At the r2SCAN level, the (1 1 0) facet of yttrium iron carbide Y2FeC4 (space group Ibam, no. 72) (top layer Y, then C) shows an E_surf of 2.11 J/m². At the r2SCAN level, the (1 0 0) facet of uranium iridium silicide UIrSi3 (space group I4mm, no. 107) (top layer UIrSi3, then UIrSi3) shows an E_surf of 1.43 J/m². At the r2SCAN level, the (10-10) facet of intermetallic LaPdIn (space group P-62m, no. 189) (top layer La, then Pd) shows an E_surf of 1.13 J/m². At the r²SCAN+rVV10 level, the (101) surface of ZrSnBi (space group P4/nmm) (ending in Bi over Sn) shows an E_surf of 1.19 J/m². At the r2SCAN level, the (110) surface of Pu2Pt2In (space group P4/mbm) (ending in half a plane of In over Pu) shows an E_surf of 1.33 J/m². According to r2SCAN, the (01-1) surface of SrCaCu(PO4)2 (space group P-1) (ending in O over O and CuO2) has an E_surf of 0.57 J/m². At the r2SCAN level, the (1 1 0) facet of intermetallic Ru2AlSn (space group Fm-3m, no. 225) (top layer Ru2AlSn, then Ru2AlSn) shows an E_surf of 1.87 J/m². At the r2SCAN level, the (110) surface of LuCu2O4 (space group C2/c) (ending in half a plane of Cu over LuO) shows an E_surf of 2.07 J/m². At the r2SCAN level, the (110) surface of Y3GaN (space group Pm-3m) (ending in half a plane of Y over YGaN) shows an E_surf of 1.34 J/m². At the r2SCAN level, the (001) surface of Ag4Cu3F10 (space group I4/mmm) (ending in F over Ag) shows an E_surf of 0.47 J/m². According to r2SCAN, the (1 0 -1) facet of dimolybdenum trisulfide (Mo2S3) (space group P2_1/m, no. 11) (top layer S, then S and MoS) has an E_surf of 0.26 J/m². According to r2SCAN, the (0001) surface of Sc6MoO12 (space group R-3) (ending in 3 O over 3 O and 3 Sc) has an E_surf of 0.84 J/m². At the r2SCAN level, the (1 1 0) facet of beryllium arsenide BeAs2 (space group C2/c, no. 15) (top layer 2 As, then BeAs) shows an E_surf of 0.86 J/m². At the r²SCAN+U level, the (0 1 0) facet of KNiPO4·H2O (space group Pmn2_1, no. 31) (top layer K, then O) shows an E_surf of 0.45 J/m². At the r2SCAN level, the (10-11) facet of gadolinium nickel boride GdNi4B (space group P6/mmm, no. 191) (top layer half a plane of Gd, then Ni) shows an E_surf of 2.09 J/m². According to r2SCAN, the (1 0 0) facet of scandium iridium germanide ScIrGe (space group Pnma, no. 62) (top layer Sc, then Ir) has an E_surf of 1.86 J/m². According to r²SCAN+rVV10, the (0 1 0) facet of Ge4TeSe3 (space group Pmn2_1, no. 31) (top layer Ge, then GeTeSe) has an E_surf of 0.32 J/m². According to r2SCAN, the (1 1 0) facet of antifluorite magnesium germanide (space group Fm-3m, no. 225) (top layer half a plane of Mg2Ge, then Mg2Ge) has an E_surf of 0.84 J/m². At the r2SCAN level, the (010) surface of Pr2SiO4(CN2) (space group P-1) (ending in N over O) shows an E_surf of 0.58 J/m². According to r2SCAN, the (1 1 1) facet of cobalt manganese germanide Co2MnGe (space group Fm-3m, no. 225) (top layer half a plane of Mn, then Co) has an E_surf of 2.44 J/m². According to r²SCAN+U, the (1 1 0) facet of β-chromium(III) arsenate (top layer O (out of 3 O), then 2 O (out of 3 O) and O) has an E_surf of 1.13 J/m². At the r²SCAN+rVV10 level, the (001) surface of Bi3SbSe3 (space group P21/m) (ending in BiSe2 over 2 Bi) shows an E_surf of 0.24 J/m². At the r2SCAN level, the (001) surface of CdZn4Se5 (space group I-4m2) (ending in half a plane of Cd over Se) shows an E_surf of 0.59 J/m². At the r2SCAN level, the (0 1 0) facet of intermetallic LaAu (space group Cmcm, no. 63) (top layer La, then Au) shows an E_surf of 0.78 J/m².